First-principles data

Sn2Ge3SiN8 (C2), +3.6% biaxial strain in the (001) plane by PBE+D3 (remark: doubtful) -> orientationally averaged effective hole mass (harmonic average) 1.560 mₑ
Ga5AlP4As2 (Cm), -1.5% biaxial strain in the (100) plane by PET-OMat-S+D3(BJ) (machine-learned potential) -> strain energy 3.822 meV atom⁻¹, average in-plane stress (σxx + σyy)/2 (tensile > 0) -1.955 GPa